First-principles data

C₄H₅N₃O₅ [#2], under biaxial strain of +1.5% in the (001) plane | vdW-DF2 | calculated smallest direct gap 2.640 eV